Computed values

## Ge1 Sb2 Te4 (R3m, #160), 2D sheet, 2-layer
r2SCAN+rVV10 results
energy of cleavage: 0.35 J m⁻²

## TaNbP2 (P-6m2)
PBE results
average volume per atom: 19.4 A^3/atom

## As1 Ga1 In2 Sb2(100) slab (Imm2, #44), film 8.9 angstroms in thickness
r²SCAN results
calculated band gap: 1.00 eV

## C4 Si3 Ta1 (P3m1, #156)
PBEsol results
average DOS within approximately ±0.2 eV of the Fermi level: 0.355 states/eV per atom

## In1 O8 Si2 Ta1 (I-4m2, #119), neutral Si vacancy (V_Si) (site 2 of 2), 36-atom supercell, referenced to the pure elements
BLYP results
remark: doubtful: it includes the strain energy of another functional's geometry
defect formation enthalpy ΔH_f: 13.07 eV

## Cd2 S1 Se1(10-10) slab (P63mc, #186), film 11.0 angstroms in thickness
HSE06@PBE results
calculated band gap: 1.65 eV

## C54-TiSi2(001) slab, film 4.3 angstroms in thickness
PET-MAD-S 1.6 (machine-learned potential) results
surface energy γ: 1.94 J m⁻²

## CoB (Pnma), (001) surface, 5.8 Å film
AM05 results
vacuum work function: 5.07 eV

## Heusler TiFe2Sn(110) slab, film 6.3 angstroms in thickness
r²SCAN results
remark: doubtful
average DOS within approximately ±0.2 eV of the Fermi level: 1.085 states/eV per atom

## Ga1 In1 O3(0001) slab (R-3, #148), film 9.4 angstroms in thickness
PBEsol results
electron affinity χ: 4.55 eV

## Mo2SeS3, In substituting for Mo (next to 4 S and 2 Se) in a sheet, 25% In
PBEsol results
net magnetic moment of the simulation cell (spin only): 0.999 Bohr magnetons
maximum local spin moment: 0.121 Bohr magnetons

## 1T-LiTiS2(10-10) slab, film 14.7 angstroms in thickness
PBEsol results
vacuum work function: 4.64 eV

## ThCr2Si2-type BaRh2As2(101) slab, film 11.5 angstroms in thickness
PET-OMAD-S (machine-learned potential) results
surface energy γ: 0.93 J m⁻²

## O7 Sc2 Sn2 (Fd-3m, #227), neutral Sc vacancy (V_Sc), calculated in a cell of 44 atoms
LDA results
net magnetic moment of the simulation cell (spin only): 2.955 Bohr magnetons
maximum local spin moment: 0.242 Bohr magnetons

## Bi2 S3 Sb2 Te3 (Cm, #8), neutral S vacancy (V_S) (site 1 of 3), 30-atom supercell, referenced to the pure elements
r2SCAN+D3(BJ) results
defect formation enthalpy ΔH_f: 2.07 eV

## Nb1 O4 V1(100) slab (P-421m, #113), film 7.1 angstroms in thickness
RPBE results
average DOS within approximately ±0.2 eV of the Fermi level: 0.392 states/eV per atom
electron spin polarization in an energy window around E_F: 94.88 %
maximum local spin moment: 1.892 Bohr magnetons

## Hf1 Pt1 Si1 (Pnma, #62), neutral Pt vacancy (V_Pt), 24-atom supercell, referenced to the pure elements
PET-MAD-S 1.6+D3(BJ) (machine-learned potential) results
defect formation enthalpy ΔH_f: 3.16 eV

## GeSi2C2Sn (I-4m2), Sb substituting for Sn, 1 in 5
LDA results
substitution energy: 1.38 eV

## As3 Ni4 Se5 (R3, #146), Al substituting for Ni (Al_Ni) (next to 3 As and 3 Se), site fraction 1/8
PET-OMat-S (machine-learned potential) results
substitution energy: 0.00 eV

## Al5 Ga1 Sb6 (Pm, #6), neutral Ga-on-Sb antisite (Ga_Sb) (site 3 of 6), calculated in a cell of 24 atoms
PBEsol results
average outward breathing displacement of the defect's nearest neighbours: -0.114 Å
maximum host-atom displacement: 0.128 Å

## Mo2 Se1 Te3 (P21/m, #11)
HSEsol results
calculated lowest direct bandgap: 1.349 eV

## Cs2PtCl5F (I4mm)
PBEsol results
ΔH_f: -1.49 eV/atom

## 1T-HfS2
r²SCAN results
remark: doubtful: it includes the strain energy of another functional's geometry
ΔH_f: -1.83 eV/atom

## O8 Ti1 Zr3 (I-42m, #121), neutral Ti interstitial (Ti_i), 24-atom supercell, referenced to the pure elements
PBE results
remark: doubtful: it includes the strain energy of another functional's geometry
defect formation enthalpy ΔH_f: 1.65 eV